{"compound": "wurtzite AlN", "space_group": "P63mc", "system": "Y on Al's site next to Y on Al's site, charge -1, spin 1/2, about Cs symmetry, nucleus: Al with 4 N at 1.79 to 1.92 Å, 3.28 Å from the atom with the most spin", "method": "DD-PBE0 on HSE06 geometries", "remark": "the sign means little, as η is near 1", "quadrupole coupling eQVzz/h of ²⁷Al [MHz]": 4.68}